Formula	Symmetry	Case	Functional	Distance between As and its nearest neighbor S in the +3 charge state [angstrom]	Displacement of As from the lattice site in charge state +3 [angstrom]	Distance between As and its nearest neighbor S in the +2 charge state [angstrom]	Displacement of As from the lattice site in charge state +2 [angstrom]	Distance between As and its nearest neighbor S in the +1 charge state [angstrom]	Displacement of As from the lattice site in charge state +1 [angstrom]
Zn4SeS3	P-43m	As on Zn's site, an ordered alloy	HSE06 hybrid DFT	2.21	0.05	2.36	0.01	2.48	0.13